First-principles data

With PBE, we obtain for BaSrF2Cl2 (Imma) (+1.5% uniaxial strain along [001], other dimensions held) an electron effective mass m* of 0.60 mₑ.
Calculations on PbCdS2O6 (Pm) (+1.5% biaxial (001) strain at constant perpendicular cell length) with revPBE yield an electron effective mass m* of 1.08 mₑ.
With PBE, we obtain for ordered Ge0.5Si0.5O2 (I41md) an electron effective mass m* of 0.33 mₑ.
Calculations on Cu2ScGaO4 (P-3m1) with RPBE yield an electron effective mass m* of 0.45 mₑ.
Calculations on K2NiF4-type strontium orthotitanate (under an applied pressure of 6 GPa) with GLLB-SC (remark: doubtful) yield an electron effective mass m* of 0.75 mₑ.
Calculations on W2Mo2S7Se (Pm) (biaxially strained by -1.5% in the (001) plane) with LDA (remark: doubtful) yield an electron effective mass m* of 0.56 mₑ.
Calculations on Cs2PbGeI6 (Fm-3m) (biaxially strained by +2% in the (001) plane) with vdW-DF-cx yield an electron effective mass m* of 0.13 mₑ.
With PBEsol, we obtain for ordered Ge0.25Si0.75O2 (C2) (+0.8% uniaxial strain parallel to [010]) an electron effective mass m* of 0.60 mₑ.